DFT results

* Pd4SiP(110) slab [I41/amd], 4.0 Å film: optB88-vdW D(E) averaged from about 0.2 eV below to about 0.2 eV above E_F 0.526 states/eV per atom
* GeSiC [I-4m2], (100) surface, 6.6 Å film: DFT-HSE06 D(E) averaged from about 0.2 eV below to about 0.2 eV above E_F 0.140 states/eV per atom
* NpS [Fm-3m], (001) surface, 13.5 Å film: PBEsol+D4 D(E) averaged from about 0.2 eV below to about 0.2 eV above E_F 3.195 states/eV per atom, near-E_F spin polarization 85.54 %, largest local magnetic moment (spin contribution) 3.378 μ_B
* Co7Ge3 [C2/m]: DFT-PBEsol D(E) averaged from about 0.2 eV below to about 0.2 eV above E_F 1.081 states/eV per atom, near-E_F spin polarization -19.47 %, VRH shear modulus G 88.26 GPa, Young's modulus (Voigt–Reuss–Hill average) 233.3 GPa, largest local magnetic moment (spin contribution) 0.968 μ_B, Hill-averaged Poisson ratio 0.322
* Mo2C [Pnnm]: DFT (LDA) D(E) averaged from about 0.2 eV below to about 0.2 eV above E_F 0.573 states/eV per atom
* MgSc2N(11-20) slab [P63/mmc], 8.0 Å film: HSEsol D(E) averaged from about 0.2 eV below to about 0.2 eV above E_F 0.743 states/eV per atom
* LaAgAl4Ge2 [R-3m]: HISS D(E) averaged from about 0.2 eV below to about 0.2 eV above E_F 0.172 states/eV per atom
* Sc6RuGa2 [P-62m], (10-10) surface, 13.2 Å film: DFT-PBEsol D(E) averaged from about 0.2 eV below to about 0.2 eV above E_F 1.371 states/eV per atom
* HfPtNiIn, (110)-oriented film, about 9 Å thick, with Cd for the outermost In: DFT-HSE06 D(E) averaged from about 0.2 eV below to about 0.2 eV above E_F 0.384 states/eV per atom
* Fe2CoGe [F-43m], (110) surface, 6.0 Å film: r²SCAN+rVV10 D(E) averaged from about 0.2 eV below to about 0.2 eV above E_F 0.781 states/eV per atom, near-E_F spin polarization -49.74 %, largest local magnetic moment (spin contribution) 2.979 μ_B
* Au2Ga5(001) slab [C2/c], 9.8 Å film: DFT-HSE06 D(E) averaged from about 0.2 eV below to about 0.2 eV above E_F 0.266 states/eV per atom
* LaCu2GaGe(100) slab [P4/nmm], 6.3 Å film: DFT-HSE06 (remark: doubtful) D(E) averaged from about 0.2 eV below to about 0.2 eV above E_F 0.425 states/eV per atom
* USi [Pnma]: DFT-HSE06 D(E) averaged from about 0.2 eV below to about 0.2 eV above E_F 0.487 states/eV per atom, near-E_F spin polarization -17.37 %, largest local magnetic moment (spin contribution) 1.849 μ_B
* TaSiTe [P4/nmm]: DFT (LDA) D(E) averaged from about 0.2 eV below to about 0.2 eV above E_F 0.444 states/eV per atom
* Zn6InGa8 [R-3], (0001) surface, 9.4 Å film: DFT (LDA) D(E) averaged from about 0.2 eV below to about 0.2 eV above E_F 0.385 states/eV per atom
* MgLaSn(001) slab [I4/mmm], 8.2 Å film: DFT-r2SCAN D(E) averaged from about 0.2 eV below to about 0.2 eV above E_F 0.184 states/eV per atom
* Sc3Rh2In3(10-10) slab [P-62m], 19.2 Å film: DFT-PBEsol (remark: doubtful) D(E) averaged from about 0.2 eV below to about 0.2 eV above E_F 0.601 states/eV per atom
* MgSc2Ir(110) slab [Fm-3m], 11.7 Å film: DFT-PBEsol D(E) averaged from about 0.2 eV below to about 0.2 eV above E_F 0.957 states/eV per atom
* TaZn8 [I4/mmm]: WC D(E) averaged from about 0.2 eV below to about 0.2 eV above E_F 0.393 states/eV per atom
* MgLa2Y [P4mm]: DFT-HSE06 D(E) averaged from about 0.2 eV below to about 0.2 eV above E_F 1.070 states/eV per atom, mean Fermi velocity ⟨v_F⟩ 3.317 10⁵ m/s
* Ba2PtCu(11-20) slab [R3m], 8.9 Å film: HISS D(E) averaged from about 0.2 eV below to about 0.2 eV above E_F 0.714 states/eV per atom
* Ti2NbZn3(110) slab [P4/mmm], 7.9 Å film: MS0 D(E) averaged from about 0.2 eV below to about 0.2 eV above E_F 1.087 states/eV per atom
* NiCu3Al3 [R3m], (11-20) surface, 5.4 Å film: DFT (LDA) D(E) averaged from about 0.2 eV below to about 0.2 eV above E_F 0.448 states/eV per atom
* VPd7(100) slab [I4/mmm], 9.7 Å film: r²SCAN+rVV10 (remark: doubtful) D(E) averaged from about 0.2 eV below to about 0.2 eV above E_F 0.894 states/eV per atom, near-E_F spin polarization 9.99 %, largest local magnetic moment (spin contribution) 1.895 μ_B
* Sc4NiCu3(110) slab [P4/mmm], 11.2 Å film: DFT-PBEsol D(E) averaged from about 0.2 eV below to about 0.2 eV above E_F 0.835 states/eV per atom
* Ti2NbVO8 [Imm2], (010) surface, 9.8 Å film: DFT-r2SCAN D(E) averaged from about 0.2 eV below to about 0.2 eV above E_F 0.108 states/eV per atom, near-E_F spin polarization 98.13 %, largest local magnetic moment (spin contribution) 1.495 μ_B
* YPt2GaGe(100) slab [P4/nmm], 6.2 Å film: DFT-r2SCAN D(E) averaged from about 0.2 eV below to about 0.2 eV above E_F 0.546 states/eV per atom
* WRh8 [I4/mmm], (110) surface, 11.4 Å film: DFT-r2SCAN D(E) averaged from about 0.2 eV below to about 0.2 eV above E_F 1.144 states/eV per atom
* YScSi [I4/mmm], (001) surface, 7.6 Å film: DFT-PBEsol D(E) averaged from about 0.2 eV below to about 0.2 eV above E_F 1.499 states/eV per atom
* hexagonal Cr2N(10-10) slab, 4.1 Å film: DFT (LDA) D(E) averaged from about 0.2 eV below to about 0.2 eV above E_F 1.293 states/eV per atom
* Sn2HgBi2(100) slab [P-1], 4.4 Å film: DFT (LDA) (remark: doubtful) D(E) averaged from about 0.2 eV below to about 0.2 eV above E_F 0.564 states/eV per atom
* KRh2P2 [I4/mmm]: DFT-PBEsol D(E) averaged from about 0.2 eV below to about 0.2 eV above E_F 0.297 states/eV per atom